First-principles data

When Hg substituting for Ag (HgAg) in Ag$_{2}$GeSTe$_{2}$ (space group No. 8) (site fraction 1/12) is calculated with MACE-MPA-0 (machine-learned potential), the substitution energy E$_{sub}$ is -0.15 eV.

When a neutral Ga vacancy (site 4 of 5) in a sheet of InGa5TeSe5 (36-atom cell) is calculated with r²SCAN (remark: doubtful), the work function φ is 5.52 eV.